Computed values

1. cubic ordered Mg0.75Cd0.25Te in P-43m, anion: Te: r2SCAN+rVV10 energy of hydrolysis to H2Te -0.59 eV per H₂O